r2SCAN meta-GGA gives NiTiTe$_{2}$ [P-3m1] (NSP calculation) a density of 7.47 g/cm³, a cohesive energy of 3.95 eV/atom and a states at Fermi level of 0.362 per eV per atom. r2SCAN+rVV10, from the Fermi surface predicts that SnSb$_{5}$Te$_{4}$ [I4/mmm] has a mean plasma frequency of 7.03 eV. r2SCAN meta-GGA predicts that Cs$_{2}$Te$_{2}$S(201) [Pnma] has an ionization potential of 3.97 eV. r2SCAN meta-GGA gives Dy$_{3}$GaSn$_{4}$ [P-6] a volume of 25.4 Å³/atom.